Al₆FeGe₂ (P6̄2m) by DFT (r2SCAN) -> 4p orbital population per Ge atom (occupied states) 3.1, occupied Ge 4p band centre relative to EF -3.75 eV